SiC (P6_3mc), (0001) ESF; HSE06 on r2SCAN geometries; fault-induced potential step ΔV (electron potential energy), crossing towards the cation face -0.383 eV